MnTiSi2 (space group Pmn21) by DFT-PBEsol → net moment 0.2 μB per atom
FeNi, (001) slab, ~9 Å thick ({110} of the parent cubic lattice), outermost Fe replaced by Cu by DFT-PBE → net moment 1.3 μB per atom
GaCrS2Br2 (space group Pmm2), ultrathin sheet, 2-layer stack by DFT (LDA) → net moment 0.5 μB per atom
Co (space group Fm-3m) by WC → net moment 1.6 μB per atom [experiment: saturation moment per atom 1.75 μB (fcc, 0 K)]
CdCl2-type CoCl2 (space group R-3m) by vdW-DF-cx → net moment 1.0 μB per atom
heideite (Ti2FeS4), (001) surface plane, 15.8 Å slab by DFT-PBE → net moment 0.4 μB per atom
NiAs-type CrSb (space group P63/mmc), (11-20) surface plane, 4.0 Å slab by revPBE → net moment 1.5 μB per atom
PtCrTe2 (space group P-3m1) by HSEsol → net moment 0.9 μB per atom
MgO, (001) slab, approx. thickness 8 Å, Ni instead of the outermost Mg by LDA+U → net moment 0.5 μB per atom
Ni2Cl3Br (space group C2/m) by rev-vdW-DF2 → net moment 0.7 μB per atom
Na2MnN2 (space group P-3m1), (11-20) surface, 5.9 Å film by DFT-PBEsol (remark: doubtful) → net moment 0.1 μB per atom
FeLaBi2O6 (space group R3) by DFT-PBE → net moment 0.5 μB per atom
WMnO4 (space group P2/c), (001) surface plane, 10.0 Å slab by DFT-PBE → net moment 0.8 μB per atom
Fe4MgLiO8 (space group F-43m) by DFT-HSE06 (remark: not the ground state; doubtful: the run may have ended in a false, metastable or unconverged electronic or spin state) → net moment 0.4 μB per atom
GaFe (space group Pm-3m), (110) surface plane, 8.1 Å slab by DFT-r2SCAN → net moment 1.3 μB per atom
Fe4AlGeO8 (space group F-43m) by DFT (LDA) → net moment 1.2 μB per atom
fcc Ni by DFT (LDA) → net moment 0.6 μB per atom [experiment: saturation moment per atom 0.6 μB (bulk value)]
CrLi2O3 (space group Cc), (010) surface plane, 12.7 Å slab by DFT-r2SCAN → net moment 0.3 μB per atom
CuAg2Co (space group P4mm), (110) surface plane, 5.8 Å slab by DFT-PBE → net moment 0.4 μB per atom
PdCo3 (space group Imm2), (100) surface plane, 6.4 Å slab by DFT-PBE → net moment 1.5 μB per atom
NiFe2 (space group Cmme), (110) surface plane, 5.8 Å slab by DFT-r2SCAN → net moment 2.2 μB per atom
Co3Ge2 (space group P-6m2) by DFT (LDA) → net moment 0.4 μB per atom
PtCo, (001) slab, ~9 Å thick ({10-10} of the parent hexagonal lattice), outermost Pt replaced by Si by DFT-PBE → net moment 0.6 μB per atom
bcc Fe, (111) surface plane, 7.2 Å slab by DFT-PBEsol → net moment 2.4 μB per atom
Ir3PtAg4 (space group P-6m2) by revPBE → net moment 0.1 μB per atom
Au4NiFe3 (space group P2/m) by DFT (LDA) → net moment 1.1 μB per atom
VTiO4 (space group P21/m) by DFT-PBE → net moment 0.2 μB per atom
CoCr3S4Br4 (space group Amm2) by rev-vdW-DF2 → net moment 0.8 μB per atom
Cr2O2BrCl, ultrathin sheet by revPBE → net moment 1.0 μB per atom
Fe3Pt, (111) film, about 9 Å thick by DFT-PBEsol → net moment 2.2 μB per atom
beta-H2NiO2, ultrathin sheet, 1L nanosheet by DFT-r2SCAN → net moment 0.4 μB per atom
FeCo3 (space group C2/c), (001) surface, 4.0 Å film by AM05 → net moment 1.9 μB per atom